ωB97M(2)//PBE0-D3(BJ) predicts that the gas-phase reaction Ru(MeCp)2 → Ru(MeCp) + MeCp (remark: not checked against measurements; far from the other functionals) has a bond dissociation enthalpy (BDE) at 298 K of 621.6 kJ/mol. CCSD(T)//PBE0-D3(BJ) predicts that the gas-phase reaction Ir(hfac)(CO)2 → Ir(hfac)(CO) + CO (hfac: hexafluoroacetylacetonato) (remark: not checked against measurements) has a bond dissociation enthalpy (BDE) at 298 K of 285.9 kJ/mol. r²SCAN-D4//PBE0-D3(BJ) predicts that the gas-phase reaction Zr(GeH3)(NMe2)3 → Zr(NMe2)3 + GeH3 (remark: not checked against measurements) has a bond dissociation enthalpy (BDE) at 298 K of 269.1 kJ/mol. PBE0-D3(BJ) predicts that the gas-phase reaction Sc(SiH3)Cl2 → ScCl2 + SiH3 (remark: not checked against measurements) has a bond dissociation enthalpy (BDE) at 298 K of 222.9 kJ/mol and a molar reaction entropy Δ_rS_m at 298 K and 1 bar of 133 J/(mol K). ωB97M(2)//PBE0-D3(BJ) predicts that the gas-phase reaction BMe2(NHEt) → BMe2 + NHEt (remark: not checked against measurements) has a bond dissociation enthalpy (BDE) at 298 K of 551.7 kJ/mol. ωB97M-V//PBE0-D3(BJ) gives the gas-phase reaction BiI3 → BiI2 + I (remark: not checked against measurements) a bond dissociation enthalpy (BDE) at 298 K of 165.5 kJ/mol, a ΔG_r at 298 K and 1 bar of 124 kJ/mol, a ΔG_r at 500 K and 1 bar of 95 kJ/mol and a ΔG_r at 700 K and 1 bar of 65 kJ/mol. ωB97M-V//PBE0-D3(BJ) predicts that the gas-phase reaction InMe2(SiMe3) → InMe2 + SiMe3 (remark: not checked against measurements) has a bond dissociation enthalpy (BDE) at 298 K of 262.0 kJ/mol, a ΔG_r at 298 K and 1 bar of 215 kJ/mol, a ΔG_r at 500 K and 1 bar of 181 kJ/mol and a ΔG_r at 700 K and 1 bar of 147 kJ/mol. PBE0-D3(BJ) predicts that the gas-phase reaction NbCl4(OMe) → NbCl4 + OMe (remark: not checked against measurements) has a bond dissociation enthalpy (BDE) at 298 K of 303.6 kJ/mol and a molar reaction entropy Δ_rS_m at 298 K and 1 bar of 172 J/(mol K). PBE0-D3(BJ) gives the gas-phase reaction InMe2(NHiPr) → InMe2 + NHiPr (remark: not checked against measurements) a bond dissociation enthalpy (BDE) at 298 K of 279.8 kJ/mol and a molar reaction entropy Δ_rS_m at 298 K and 1 bar of 190 J/(mol K). ωB97M-V//PBE0-D3(BJ) predicts that the gas-phase reaction RhI3 → RhI2 + I (remark: not checked against measurements; unsure, as CCSD(T) disagrees; a ground state's spin is unsure) has a bond dissociation enthalpy (BDE) at 298 K of 144.5 kJ/mol, a ΔG_r at 298 K and 1 bar of 106 kJ/mol, a ΔG_r at 500 K and 1 bar of 79 kJ/mol and a ΔG_r at 700 K and 1 bar of 52 kJ/mol. CCSD(T)//PBE0-D3(BJ) gives the gas-phase reaction GaMeCl2 → GaMeCl + Cl (remark: not checked against measurements) a bond dissociation enthalpy (BDE) at 298 K of 426.3 kJ/mol. ωB97M-V//PBE0-D3(BJ) predicts that the gas-phase reaction InBr3(AsH3) → InBr3 + AsH3 (remark: this method missed its lab check) has a bond dissociation enthalpy (BDE) at 298 K of 48.7 kJ/mol, a ΔG_r at 298 K and 1 bar of 9 kJ/mol, a ΔG_r at 500 K and 1 bar of -21 kJ/mol and a ΔG_r at 700 K and 1 bar of -50 kJ/mol. ωB97M-V//PBE0-D3(BJ) gives the gas-phase reaction WO(OMe)4 → WO(OMe)3 + OMe (remark: not checked against measurements) a bond dissociation enthalpy (BDE) at 298 K of 354.0 kJ/mol, a ΔG_r at 298 K and 1 bar of 297 kJ/mol, a ΔG_r at 500 K and 1 bar of 259 kJ/mol and a ΔG_r at 700 K and 1 bar of 222 kJ/mol. CCSD(T)//PBE0-D3(BJ) gives the gas-phase reaction PH2(NEtMe) → PH2 + NEtMe (remark: not checked against measurements) a bond dissociation enthalpy (BDE) at 298 K of 273.9 kJ/mol. CCSD(T)//PBE0-D3(BJ) gives the gas-phase reaction B(OH)3 → B(OH)2 + OH (remark: not checked against measurements) a bond dissociation enthalpy (BDE) at 298 K of 613.5 kJ/mol. ωB97M-V//PBE0-D3(BJ) predicts that the gas-phase reaction Al(CH2tBu)Cl2 → AlCl2 + CH2tBu (remark: not checked against measurements) has a bond dissociation enthalpy (BDE) at 298 K of 346.3 kJ/mol, a ΔG_r at 298 K and 1 bar of 290 kJ/mol, a ΔG_r at 500 K and 1 bar of 250 kJ/mol and a ΔG_r at 700 K and 1 bar of 209 kJ/mol.